* In-Zn-O in the amorphous phase (In:Zn at. ratio 1:1), H atom (neighbours Zn at 1.67 Å (which has 3 O), In at 1.84 Å (4 O); nearest O at 2.73 and 2.84 Å) at interstitial H (charge -1; as H on metal; nearest metals Zn at 1.7 Å, In at 1.8 Å, In at 3.1 Å, Zn at 3.1 Å and In at 3.3 Å): HSE06 on r2SCAN geometries (remark: such values missed their lab check, which had only other elements; a learned potential made the glass; usually not the lowest form at this charge; includes a lasting rearrangement of the glass) NQCC C_Q for ²H 0.085 MHz, ηQ 0.13
* α-cristobalite SiO2(101) with 4.9 single silanols per nm², etch step (*O)3Si(OH) + H2O(g) + NH3(g) → (*O)2Si(OH)2 + *OH + NH3(g) (H2O breaking the Si-O back bond, with NH3 as the proton's relay), 1.63 nm² cell: rev-vdW-DF2//r2SCAN+rVV10 (remark: r2SCAN+rVV10 missed its lab check on barriers; a better way to the gas may need less) max(E_later − E_earlier) over all pairs of states on the reaction pathway, desorption included 1.52 eV
* breaking of the silicon-silicon bond in Si(SiH3)2F-SiH3 (a molecular model of silicon) by the HF2⁻ ion in water, 3 additional explicit water molecules, 1 M etchant, associative mechanism: B3LYP-D4/C-PCM (remark: this method missed its lab check; B3LYP-D4 and ωB97M-V disagree, so the saddle may be misplaced) Gibbs free energy increase at 25 °C between the two points that define the ωB97M-V barrier 106.6 kJ/mol
* HBr on Cl-terminated Si0.5Ge0.5(100)-(2×1), with one Cl per dimer atom, coverage 0.82 × 10¹⁴ cm⁻², molecular state: HSE06-D3//r2SCAN+rVV10 (remark: not checked against measurements; one random arrangement of the alloy) adsorbate binding energy Eb (more negative = stronger binding) -0.19 eV
* rutile germanium dioxide, nitrogen atom occupying an oxygen lattice site (NO), charge 0, spin 1/2, about C2v symmetry, nucleus: N with 3 Ge at 1.91 to 1.93 Å, part of the defect and with the most spin: HSE06 hybrid DFT ¹⁴N Fermi contact hyperfine constant 34.3 MHz, nitrogen-14 anisotropic hyperfine parameter (A∥ − a)/2 42.4 MHz, e²Qq/h (¹⁴N) 3.89 MHz, quadrupolar asymmetry parameter ηQ 0.07, Voronoi spin population of the atom 0.900 electrons, spin-up minus spin-down s occupation in the atom's PAW sphere 0.024 electrons
* Ge-H cleavage reaction between the OH⁻ anion and SiGe in aqueous media (cluster model: Ge(SiH3)2(OH)-H), 3 additional explicit water molecules, 1 M etchant, associative mechanism: ωB97M-V/SMD//B3LYP-D4 (remark: this method missed its lab check; no saddle was found, so a constrained structure stands in for it) electronic energy of TS2 (Ge-H bond cleavage) relative to the separated reactants 33.5 kJ/mol
* In-Ga-O in the amorphous phase (In:Ga at. ratio 3:1), In atom (with a share of the trapped electrons; neighbours O at 2.13, 2.21, 2.29 and 2.49 Å; nearest metal In at 2.88 Å; 2.21 Å from the defect) at an O vacancy (charge 0; the missing O was bonded to 3 In and 1 Ga; nearest metals In at 1.9 Å, In at 2.2 Å, In at 2.5 Å, Ga at 3.1 Å and Ga at 3.5 Å): HSE06 on r2SCAN geometries (remark: such values missed their lab check, which had only other elements; a learned potential made the glass; it may ionize in a larger cell; includes a lasting rearrangement of the glass) ¹¹⁵In quadrupolar coupling constant C_Q -282 MHz, ηQ 0.07
* gas-phase dissociative ionization e⁻ + AlH(NMe3) → Al(NMe3)⁺ + H + 2 e⁻: ωB97M-V//ωB97X-D3(BJ) (remark: not checked against measurements) thermochemical threshold at 0 K 7.62 eV
* gas-phase dissociation Si(vinyl)2 → Si(vinyl) + C2H3: r2SCAN-D4//ωB97X-D3(BJ) (remark: not checked against measurements) bond strength (BDE, 0 K) 3.32 eV
* gaseous NBr3, name: nitrogen tribromide: ωB97M-V//ωB97X-D3(BJ) contribution of bromine 4p atomic orbitals to the molecular orbital that loses an electron on vertical ionization 58 %, contribution of nitrogen 2p atomic orbitals to the molecular orbital that loses an electron on vertical ionization 34 %, contribution of nitrogen 2s atomic orbitals to the molecular orbital that loses an electron on vertical ionization 6 %, root-mean-square orbital radius r_rms of the electron removed by vertical ionization 1.9 angstrom
* the reaction CH3CNC* → CH3C* + CN* on Ni-terminated δ-Ni2Si(100) (axes b < a < c): optB88-vdW//rev-vdW-DF2 (remark: the same calculation in rev-vdW-DF2 missed its lab check) activation energy from the adsorbed reactant 0.64 eV
* MoSi2 (space group I4/mmm), free-standing 0.59 nm thick (101) film, 6 atomic layers, both faces Si-terminated and cut 0.99 Å above the next Mo layer, with 7.4 Cl atoms/nm² adsorbed in an ordered layer on the top face, 300 K, current along [010], by projection on atomic spheres: r2SCAN meta-GGA (remark: the adsorbed atoms are so close that they probably repel and overlap) ballistic conductance projected onto layer 6 from the top (Si), normalised to the total 10.7 %